[SevenNet-l3i5 (machine-learned potential)] alpha′-Ag3In (Pm-3m), +1.5% biaxial strain in the (110) plane, other dimensions held: strain energy per atom = 4.047 meV/atom, average in-plane normal stress (+ tensile, − compressive) = 2.162 GPa
[SevenNet-0 (machine-learned potential)] wurtzite MgO (P63mc), +3.6% shear strain between [1-100] and [0001]: strain energy per atom = 2.432 meV/atom, shearing stress (τ) = 1.759 GPa
[GGA-PBE] Ba2ZrPbO6 (Fm-3m), +2% biaxial strain in the (111) plane, other dimensions held: strain energy per atom = 11.10 meV/atom, average in-plane normal stress (+ tensile, − compressive) = 5.288 GPa
[SCAN] SiGe (P3m1), +1.2% uniaxial strain along [11-20]: strain energy per atom = 1.480 meV/atom, tension-positive uniaxial stress = 1.895 GPa
[MACE-MPA-0+D3(BJ) (machine-learned potential)] bulk Janus 3R-MoSSe, +2% uniaxial strain along [11-20]: strain energy per atom = 4.991 meV/atom, tension-positive uniaxial stress = 4.193 GPa
[CHGNet 0.3.0 (machine-learned potential)] Ti5CN4 (Immm), -0.8% uniaxial strain along [001]: strain energy per atom = 0.420 meV/atom, tension-positive uniaxial stress = -1.731 GPa
[GFN1-xTB (tight binding)] Nb (Im-3m), -0.75% biaxial strain in the (001) plane: strain energy per atom = 0.762 meV/atom, average in-plane normal stress (+ tensile, − compressive) = -0.999 GPa
[GFN1-xTB (tight binding)] Sn2GeSi (Pmm2), +1.5% biaxial strain in the (001) plane, other dimensions held: strain energy per atom = 5.715 meV/atom, average in-plane normal stress (+ tensile, − compressive) = 2.125 GPa
[AM05] NaSnP (P63mc), +3% biaxial strain in the (10-10) plane: strain energy per atom = 8.249 meV/atom, average in-plane normal stress (+ tensile, − compressive) = 1.792 GPa
[PET-OMat-S (machine-learned potential)] MgCdZn2O4 (Cm), +1.5% uniaxial strain along [010]: strain energy per atom = 0.904 meV/atom, tension-positive uniaxial stress = 1.421 GPa
[GGA-PBE] In2Al2PBi3 (Pmm2), +2.25% shear strain between [001] and [100]: strain energy per atom = 1.363 meV/atom, shearing stress (τ) = 0.588 GPa
[GGA-PBEsol] BiSbS3, sheet, +0.75% uniaxial strain in its plane, at right angles to a shortest lattice vector: strain energy per atom = 0.313 meV/atom, uniaxial membrane stress (negative in compression) = 0.536 N/m
[GFN1-xTB (tight binding)] Ga5PAs4 (R3m), +2% biaxial strain in the (0001) plane, other dimensions held: strain energy per atom = 7.864 meV/atom, average in-plane normal stress (+ tensile, − compressive) = 2.547 GPa
[SevenNet-0 (machine-learned potential)] Cd5SSe2Te2 (R3m), +0.5% uniaxial strain along [0001]: strain energy per atom = 0.109 meV/atom, tension-positive uniaxial stress = 0.222 GPa
[CHGNet 0.3.0 (machine-learned potential)] HfZr2SnO8 (Amm2), -1% biaxial strain in the (010) plane: strain energy per atom = 1.443 meV/atom, average in-plane normal stress (+ tensile, − compressive) = -2.154 GPa
[GFN1-xTB (tight binding)] GaAlAs2 (Cm), -1.6% biaxial strain in the (100) plane: strain energy per atom = 5.052 meV/atom, average in-plane normal stress (+ tensile, − compressive) = -2.283 GPa
[PET-OMAD-S (machine-learned potential)] Hg4ZnTe5 (I-4m2), +2.25% biaxial strain in the (110) plane: strain energy per atom = 3.924 meV/atom, average in-plane normal stress (+ tensile, − compressive) = 0.814 GPa
[PBE+D3(BJ)] NaAuTe (P63/mmc), +1% uniaxial strain along [0001]: strain energy per atom = 0.170 meV/atom, tension-positive uniaxial stress = 0.266 GPa
[PET-OMat-S (machine-learned potential)] tistarite (Ti2O3), -1% uniaxial strain along [11-20]: strain energy per atom = 0.559 meV/atom, tension-positive uniaxial stress = -1.784 GPa
[GGA-PBEsol] BiInSb4Te9, 2D slab, -1.6% biaxial strain in its plane: strain energy per atom = 3.900 meV/atom, avg. in-plane σ2D (tension > 0) = -1.273 N/m
[CHGNet 0.3.0+D3(BJ) (machine-learned potential)] LiC (Immm), -1.2% biaxial strain in the (001) plane: strain energy per atom = 1.083 meV/atom, average in-plane normal stress (+ tensile, − compressive) = -1.091 GPa
[PET-OMat-S+D3(BJ) (machine-learned potential)] Ga2AlSbAs2 (P3m1), -1% uniaxial strain along [11-20]: strain energy per atom = 0.741 meV/atom, tension-positive uniaxial stress = -0.931 GPa
[MS2] Si2GeSn (P-4m2), +2% biaxial strain in the (001) plane: strain energy per atom = 7.528 meV/atom, average in-plane normal stress (+ tensile, − compressive) = 2.507 GPa
[SevenNet-l3i5 (machine-learned potential)] wurtzite AlSb (P63mc), -0.5% biaxial strain in the (0001) plane: strain energy per atom = 0.402 meV/atom, average in-plane normal stress (+ tensile, − compressive) = -0.415 GPa